r2SCAN with HSE06 band edges run on HfZrO4 [#2], point defect Re_{Zr}, alloy with ordered site occupancies (remark: spin-orbit coupling matters here, and is left out; less sure for a partly filled d or f shell; an unsure finite-size correction; a charge may not be stable; the host's gap may be too narrow) finished: transition level above valence band (-3/-4) = 4.77 eV, transition level below conduction band (-3/-4) = 0.61 eV, transition level above valence band (-4/-5) = 4.83 eV, transition level below conduction band (-4/-5) = 0.55 eV
DD-r2SCAN run on α-quartz SiO2 [#154], C_{O}–Li_{i} center, total magnetic moment 1 μB for q = 0 and 0 μB for q = -1 finished: transition level above valence band (0/-1) = 6.21 eV, transition level below conduction band (0/-1) = 4.37 eV
DFT (r2SCAN) run on monoclinic HfO2 [P21/c], Nb on Hf's site next to Si on Hf's site, in its lowest form at each charge (remark: not checked against measurements) finished: transition level above valence band (+1/0) = 3.43 eV, pressure coefficient of the transition level's height above the valence band (+1/0) = 27 meV/GPa, pressure coefficient of the transition level's depth below the conduction band (+1/0) = -22 meV/GPa